First-principles data

Compound	Symmetry	Case	Functional	Remark	Result
FeNi3B3	Cc	+1.6% biaxial strain in the (001) plane, other dimensions held	DFT-PBE	-	average nearest-neighbor distance 1.999 Å; shortest bond length from Fe to its first coordination sphere 2.047 Å; maximum first-shell bond length around iron 2.177 Å
HfTa2W2C5	Imm2	+2.4% uniaxial strain along [010]	DFT-r2SCAN	-	a 3.133 Å; lattice parameter b 4.566 Å; unit-cell edge length c 15.68 Å; theoretical density 14.34 g/cm^3; average nearest-neighbor distance 2.202 Å; shortest bond length from W to its first coordination sphere 2.183 Å
cubic PbRbI3	-	-	DFT-PBEsol	-	calculated energy band gap 1.2 eV
Pt3IrSi4	Pm, monoclinic	-2.4% biaxial strain in the (010) plane	DFT-r2SCAN	-	cell volume per atom 15 Å³/atom
PtSn2S5Se	P3m1, trigonal	-1% uniaxial strain along [0001]	HSE06@PBE	doubtful: the step to a band edge, which was taken from another method's bands, may not hold here	calculated energy band gap 1.0 eV
Al4CuIr	Cmmm, orthorhombic	-	DFT-PBEsol	-	near-Fermi-level density of states (DOS, window half-width ≈ 0.2 eV) 0.374 states/eV per atom
ScB2N3	P-6m2, hexagonal	-	rev-vdW-DF2	-	cell volume per atom 11 Å³/atom
ScInO3	R3c	-	DFT-PBEsol	-	cell volume per atom 12 Å³/atom